Simulation summary

β-Si3N4(0001) with 6.0 NH2 and 6.0 NH per nm², C atom (bonded to 3 F and C; C-F 1.34 to 1.35 Å, C-C 1.53 Å) of intact adsorbed hexafluoroacetylacetone (enol), coverage 0.67 per nm² by r2SCAN ΔSCF on r2SCAN+rVV10 geometries (remark: its lab check passed, but had no case like this; at best metastable, as a reacted form is lower; less sure, as electrons probably drifted into a level that the hole pulls down) => C 1s binding energy (referenced to the vacuum level of the adsorbate-free surface, calibrated to one measured line) 295.60 eV